{"compound": "(100) CoNiGeSi surface", "space_group": "P2₁", "system": "13.7 Å film", "method": "WC", "remark": "doubtful: it includes the strain energy of another functional's geometry", "γ_surf [J/m2]": 1.24}
{"compound": "(010) marcasite-type CoTe₂ surface", "system": "6.3 Å film", "method": "PBEsol", "WF [eV]": 4.86}
{"compound": "ordered Sn₀.₇₅Si₀.₂₅", "space_group": "Fmm2", "method": "r2SCAN", "heat of formation [eV per atom]": 0.18}
{"compound": "(100) ordered CoGe₀.₅Si₀.₅ surface", "space_group": "C2/m", "system": "11.6 Å film", "method": "PBE", "WF [eV]": 4.46}